HgSSe₂Zn₂ (Cm) was studied in LDA (remark: doubtful: the gap is so narrow that the bands may be inverted), where its hole mass (harmonic mean over directions) equals 0.090 m_e.
LiMgN₃SiSr (C2/m) was studied in HSE06, where its hole mass (harmonic mean over directions) equals 1.652 m_e.
Within PBEsol, BiO₈SbV₂ (I4̄) is found to have a hole mass (harmonic mean over directions) of 1.171 m_e and a highest zone-centre vibration of the computed cell of 791.5 cm⁻¹.
A two-dimensional (2D) nanosheet of SeTe₂ (R3m) (1 layer) was studied in LDA, where its hole mass (harmonic mean over directions) equals 0.613 m_e.
Within r²SCAN+D3(BJ), CaO₆S₂ (R3) (remark: doubtful) is found to have a hole mass (harmonic mean over directions) of 2.627 m_e.
GeMg₂O₈Sn₂ (C2) was studied in WC (remark: doubtful), where its hole mass (harmonic mean over directions) equals 2.529 m_e.
Within PBEsol, ordered Cd₀.₁₂₅Hg₀.₁₂₅Zn₀.₇₅Te₀.₈₇₅Se₀.₁₂₅ (Cm) is found to have a hole mass (harmonic mean over directions) of 0.167 m_e and an energy of mixing from CdHgZn6Te8 and CdHgZn6Se8 in the Cm structure of 8.831 meV/atom.
Within r²SCAN+D4, B4As3P (P63mc) is found to have a hole mass (harmonic mean over directions) of 0.299 m_e.
BaCa₄Pb₃Te₈ (I4/mmm) was studied in r2SCAN, where its hole mass (harmonic mean over directions) equals 0.179 m_e and its energy of mixing from BaCaTe2 and PbCaTe2 in the P4/mmm structure equals 6.154 meV/atom.
Within MS2, HfZrTiS3Se3 (R3) is found to have a hole mass (harmonic mean over directions) of 0.279 m_e.
Within r2SCAN, AuBr₄Cl₂Cs₂Cu (I4/mmm) is found to have a hole mass (harmonic mean over directions) of 0.294 m_e.
Within r²SCAN+D4, O₂SrTl₂ (R3̄m) is found to have a hole mass (harmonic mean over directions) of 0.691 m_e.
Hg8N4ICl3 (P-3m1) was studied in r2SCAN, where its hole mass (harmonic mean over directions) equals 0.692 m_e.
Cs₂PdTe₂ (Immm) was studied in r2SCAN, where its hole mass (harmonic mean over directions) equals 0.792 m_e.
Within WC, Cs2Na3Br5 (C2/m) (remark: doubtful) is found to have a hole mass (harmonic mean over directions) of 1.545 m_e.
A two-dimensional (2D) nanosheet of AsClSe (C2/m) (2 layers) was studied in rVV10, where its hole mass (harmonic mean over directions) equals 0.660 m_e.